Within HSE06+D3, triclinic Hg<sub>3</sub>SSe<sub>3</sub>Tl<sub>2</sub> (space group #2) is found to have a calculated least direct gap of 1.99 eV and an energy above competing phases of 3 meV/atom.
monoclinic Hg<sub>2</sub>NaO<sub>4</sub>Y (space group #12) was studied in r2SCAN meta-GGA, where its density equals 7.49 g/cm³, its energy above competing phases equals -18 meV/atom and its cohesive energy equals 3.95 eV/atom.
Li4MgNi3O8 (space group R-3m) was studied in r2SCAN meta-GGA, where its volume equals 8.3 Å³/atom.
Within r²SCANh, monoclinic Be<sub>2</sub>H<sub>6</sub>Mg (space group #5) is found to have a net moment of 0.00 μB/atom.
Rb2KCdF5 (space group #123) was studied in HSE06 hybrid DFT, where its calculated band gap equals 5.85 eV.
Within r2SCAN meta-GGA, La2AlNbO6 (space group P-1) is found to have an energy of formation of -3.29 eV/atom.
PbHfCl6 (space group P-31c) was studied in r²SCAN+rVV10, where its energy of formation equals -1.89 eV/atom.
Within r2SCAN meta-GGA, Ba2Pb2Pa2O11 (space group Amm2) is found to have an energy of formation of -2.63 eV/atom.
Within r2SCAN meta-GGA, hexagonal HScTe (space group #187) is found to have a density of 5.75 g/cm³, an energy above competing phases of 14 meV/atom and a cohesive energy of 3.93 eV/atom.
MgAlCrO4 (space group P-4m2) was studied in r²SCANh, where its largest atomic moment equals 2.43 μB, its magnetisation equals 0.00 T and its lead of parallel spins over the best other order equals -33 meV per magnetic atom.
Cu2ZnO4 (space group Fd-3m) (compare: mixture) was studied in PBEsol against the same mixture, where its energy in PBEsol above the mixture of its competing phases equals 75 meV per atom.
Within GGA-PBE, V4SiB4 (space group Immm) is found to have a shear modulus of 126 GPa and a Young's modulus of 323 GPa.
Within r2SCAN meta-GGA, trigonal BiMgO<sub>6</sub>PdRb (space group #149) is found to have a calculated band gap of 2.38 eV.
monoclinic FeHgO<sub>2</sub> (space group #14) was studied in r²SCAN+U, where its volume equals 15.8 Å³/atom.
LiAlO2 (space group P63mc) was studied in DD-r²SCANH, where its excess of the least direct gap over the band gap by DD-r2SCANH equals 0.00 eV.
orthorhombic BiBrO<sub>2</sub>Pb (space group #63) was studied in vdW-DF3-opt2, where its calculated band gap equals 1.83 eV. In experiments on BiBrO2Pb (I4/mmm), the band gap is 2.47 eV.